Simulation summary

Task: estimate the r2SCAN meta-GGA result for the P_C defect in TaWCN [Pmm2, No. 25] (sublattice concentration 1/8) (remark: doubtful: the average over energy may be far from the value at the Fermi level itself, and can even change the other way).
Answer: near-Fermi-level density of states (DOS, window half-width ≈ 0.4 eV) 0.088 states/eV per atom

Q: What does r2SCAN meta-GGA give for the Fe_Ni^0 defect in Co3NiFe4 [Im-3m, No. 229] (32-site supercell)?
A: The near-Fermi-level density of states (DOS, window half-width ≈ 0.4 eV) is 0.540 states/eV per atom, the spin polarization near the Fermi level is -52.42 %, the M_tot per cell is 74.87 μB and the maximum spin magnetic moment on a single atom is 3.099 μB.

Task: estimate the r2SCAN meta-GGA result for SiGeN2O [P21].
Answer: formation energy from the elements -1.24 eV per atom

Task: estimate the r2SCAN+D3(BJ) result for the In_Sn defect in tetragonal BaSnF4 (sublattice concentration 1/4).
Answer: M_tot per cell 0.999 μB and maximum spin magnetic moment on a single atom 0.402 μB

Q: What does r2SCAN+rVV10 give for Ti2Sn2AsSe7 [Cm] (close pair)?
A: The computed highest occupied to lowest unoccupied eigenvalue gap is 0.084 eV.

Task: estimate the PET-OMat-S (machine-learned potential) result for the (11-20) surface of CdZnS2 [P3m1] (7.9 Å film).
Answer: γ_surf 0.29 J/m2

Task: estimate the PBE+D3(BJ) result for a sheet of Bi3SbTe6 [Pm] (1 layer).
Answer: ionization potential (IP) 5.20 eV

Q: What does PBE+D3(BJ) give for the (11-20) surface of ordered In0.5Ga0.5Sb0.5As0.5 [R3m, No. 160] (6.6 Å thick film)?
A: The electron affinity (EA) is 4.48 eV.